DFT results

compound, space group, method, result
Ba2BeUS5, "Cmc21, #36", r2SCAN+rVV10, n-type DOS effective mass 6.5 m_0; effective density of states at the conduction band edge at 300 K 4.1e+20 cm^-3; energy offset of the next same-spin conduction band 0.00 eV; effective mass (holes) 1.4 m_0; hole DOS effective mass 4.6 m_0; Nv at 300 K 2.5e+20 cm^-3
C20H16N2, "P21, #4", r2SCAN+rVV10, n-type DOS effective mass 3.3 m_0; effective density of states at the conduction band edge at 300 K 1.5e+20 cm^-3; energy separation to the next conduction band 0.05 eV; effective mass (holes) 6.4 m_0; hole DOS effective mass 5.4 m_0; Nv at 300 K 3.2e+20 cm^-3
SrLu2Se4, "Pnma, #62", r2SCAN+rVV10, n-type DOS effective mass 0.52 m_0; effective density of states at the conduction band edge at 300 K 9.4e+18 cm^-3; energy separation to the next conduction band 0.30 eV; effective mass (holes) 0.65 m_0; hole DOS effective mass 1.1 m_0; Nv at 300 K 2.7e+19 cm^-3
K3GdI6, "C2, #5", r2SCAN+rVV10, n-type DOS effective mass 26 m_0; effective density of states at the conduction band edge at 300 K 3.3e+21 cm^-3; energy offset of the next same-spin conduction band 0.04 eV; separation between the spin-up and spin-down conduction band minima 0.89 eV; effective mass (holes) 2.5 m_0; hole DOS effective mass 2.1 m_0
CaAgTaS4, Cmcm, r2SCAN+rVV10, n-type DOS effective mass 3.1 m_0; effective density of states at the conduction band edge at 300 K 1.4e+20 cm^-3; energy separation to the next conduction band 0.02 eV; effective mass (holes) 1.4 m_0; hole DOS effective mass 1.4 m_0; Nv at 300 K 4e+19 cm^-3
Cs2RbMoBr6, "Fm-3m, #225", r2SCAN+U+rVV10, n-type DOS effective mass 1.4 m_0; effective density of states at the conduction band edge at 300 K 4.2e+19 cm^-3; energy offset of the next same-spin conduction band 0.11 eV; effective mass (holes) 3.1 m_0; hole DOS effective mass 3.7 m_0; Nv at 300 K 1.8e+20 cm^-3
MgAl2Te2Se2, "C2, #5", r2SCAN+rVV10, n-type DOS effective mass 0.36 m_0; effective density of states at the conduction band edge at 300 K 5.3e+18 cm^-3; energy separation to the next conduction band 0.57 eV; effective mass (holes) 0.87 m_0; hole DOS effective mass 3.7 m_0; Nv at 300 K 1.8e+20 cm^-3
Fr3PdF5, "P4/mbm, #127", DFT-r2SCAN, n-type DOS effective mass 35 m_0; effective density of states at the conduction band edge at 300 K 5.2e+21 cm^-3; energy separation to the next conduction band 0.00 eV; hole DOS effective mass 39 m_0; Nv at 300 K 6e+21 cm^-3; energy spacing of the two uppermost valence bands 0.00 eV